Simulation summary

Q: What does DFT-HSE06 give for WMo2 (#227) (using the WCr2 cell parameters)?
A: The density of states within about 0.2 eV of the Fermi energy is 0.683 states/eV per atom.

Task: estimate the DFT-r2SCAN result for Ca2TlIO6 (R3) (remark: without LO-TO splitting).
Answer: highest Γ-point phonon frequency 689 cm⁻¹

Q: What does DFT-r2SCAN give for Na2CdGeTe2Se2 (C2)?
A: The lowest zone-centre optic mode frequency (negative when imaginary) is 49.95 cm⁻¹.

Q: What does DFT-HSE06 give for Y2CoCuC (#123)?
A: The E_form is -0.3 eV per atom.

Q: What does DFT-HSE06 give for Pb4CdSTe4 (#160) (shear strain of +3.6% between the [11-20] and [1-100] directions) (remark: doubtful: the k-points may have missed a band edge, or a crossing of bands)?
A: The computed band gap E_g is 1.0 eV.

Task: estimate the DFT-HSE06 result for ordered Si0.5Ge0.125Sn0.375 (#160) ((0001)-plane biaxial strain: +2%, cell clamped out of plane).
Answer: average of the two in-plane principal stresses (tension taken as positive) 2.791 GPa

Q: What does DFT-r2SCAN give for NbB (P21/m)?
A: The a is 3.298 Å, the unit cell dimension b is 3.167 Å, the unit-cell parameter c is 4.673 Å, the crystallographic density D_x is 7.543 g/cm³, the mean nearest-neighbour distance is 2.146 Å and the average distance d_avg from Nb to the 7 nearest atoms is 2.440 Å.
As measured, NbB (δ, orthorhombic, Cmcm) has a density of 7.57 g/cm³ (theoretical density).

Task: estimate the DFT (LDA) result for TiSn2O6 (#162).
Answer: E_form -2.4 eV per atom

Task: estimate the rVV10 result for CuBrCl (#11).
Answer: cell volume per atom 24 Å^3/atom

Task: estimate the DFT-r2SCAN result for Hf2TiV3In2C2 (#69).
Answer: density of states within about 0.4 eV of the Fermi energy 0.724 states/eV per atom and max. Γ phonon freq. (computed cell) 668.4 cm⁻¹

Task: estimate the PET-OMat-S (machine-learned potential) result for Ca4N2ClI (#166).
Answer: G_VRH 36.55 GPa, Young's modulus (Voigt–Reuss–Hill average) 89.23 GPa, elastic stiffness constant C11 117.2 GPa, elastic stiffness constant C12 32.55 GPa, elastic stiffness constant C13 22.10 GPa and elastic stiffness constant C33 95.47 GPa

Q: What does DFT-PBEsol give for ScAgZnAl (F-43m)?
A: The E_form is -0.4 eV per atom.

Task: estimate the AM05 result for Pd3Cu2Ge (Cmmm) (-3% uniaxial strain along [010]).
Answer: density of states within about 0.2 eV of the Fermi energy 0.254 states/eV per atom, E_strain 4.184 meV atom⁻¹ and longitudinal stress in uniaxial tension (+) or compression (−) -3.367 GPa

Task: estimate the r2SCAN+D3(BJ) result for K2Rb2SeTe (R3m).
Answer: computed band gap E_g 2.3 eV

Q: What does DFT-HSE06 give for MgGa2SeSTe2 (#1)?
A: The computed band gap E_g is 2.4 eV.

Q: What does LDA (VWN) give for Ga2AlBN4 (P-42m)?
A: The directionally averaged hole effective mass (harmonic mean) is 0.605 mₑ.

Task: estimate the HISS result for SrRhGa (#129) (under biaxial strain of -0.75% in the (001) plane) (remark: without LO-TO splitting).
Answer: highest Γ-point phonon frequency 248 cm⁻¹

Q: What does DFT-PBEsol give for In7P5As2 (#160)?
A: The bulk modulus B is 63 GPa.

Q: What does PET-OMat-S (machine-learned potential) give for CaPdP (#194)?
A: The cell volume per atom is 20 Å^3/atom.

Task: estimate the ωB97X result for Al5P4As (I-4m2) (-2.4% uniaxial strain along [100]) (remark: doubtful: the k-mesh, or the interpolation on it, may be too coarse).
Answer: computed band gap E_g 7.5 eV

Q: What does AM05 give for Pt3PdSi2 (#21)?
A: The density of states within about 0.2 eV of the Fermi energy is 0.304 states/eV per atom.

Task: estimate the HSE06+D3(BJ) result for ZrSn2S3Se3 (P3m1) (+0.5% biaxial strain in the (0001) plane).
Answer: computed direct band gap 1.548 eV, E_strain 0.563 meV atom⁻¹ and average of the two in-plane principal stresses (tension taken as positive) 0.777 GPa

Task: estimate the HISS+SOC result for Y3AsTe2 (#164) (under biaxial strain of +0.75% in the (0001) plane).
Answer: density of states within about 0.2 eV of the Fermi energy 0.381 states/eV per atom, E_strain 1.039 meV atom⁻¹ and average of the two in-plane principal stresses (tension taken as positive) 0.807 GPa

Q: What does optB88-vdW give for ScInSe2 (#194) (under biaxial strain of +1% in the (0001) plane)?
A: The computed direct band gap is 0.849 eV.

Q: What does HISS give for SnVS4 (P2/m)?
A: The total magnetic moment per atom is 0.2 μ_B/atom.

Q: What does r2SCAN+D3(BJ) give for SbP3O4F4 (#1)?
A: The cell volume per atom is 16 Å^3/atom.

Task: estimate the DFT-PBEsol result for HfZrCN (Pmma).
Answer: E_form -1.3 eV per atom

Q: What does DFT-HSE06 give for Hf2InN (#194)?
A: The cell volume per atom is 17 Å^3/atom.

Task: estimate the DFT-HSE06 result for RuPtP (F-43m).
Answer: E_form -0.7 eV per atom

Q: What does r2SCAN+SOC give for Cs2MoOF5 (#107)?
A: The total magnetic moment per atom is 0.1 μ_B/atom.

Q: What does DFT-PBEsol give for V2In2N (#166)?
A: The density of states within about 0.2 eV of the Fermi energy is 0.915 states/eV per atom, the elastic stiffness constant C11 is 116.1 GPa, the elastic stiffness constant C12 is 9.29 GPa, the elastic stiffness constant C13 is 126.2 GPa, the elastic stiffness constant C33 is 232.7 GPa and the elastic stiffness constant C44 is 46.40 GPa.

Task: estimate the BLYP result for CuAgIn (#9) (remark: doubtful: it includes the strain energy of another functional's geometry).
Answer: E_form 0.1 eV per atom